DFT results

Crystal & Symmetry & Theory & me* [mₑ] \\
\hline
In2GaAlSb4 & P-4m2 & r2SCAN+rVV10 & 0.03 \\